Computed values

Crystal & Space group & System & Method & Remark & Surface energy [J/m2] \\
\hline
TiMoN(100) surface & I-4m2, No. 119 & t$_{film}$ = 4.2 Å & DFT (LDA) & doubtful: it includes the strain energy of another functional's geometry & 2.29 \\
ordered Mg$_{0.5}$Zn$_{0.5}$O(11-20) surface & P3m1, No. 156 & t$_{film}$ = 6.5 Å & DFT-PBEsol & - & 1.24 \\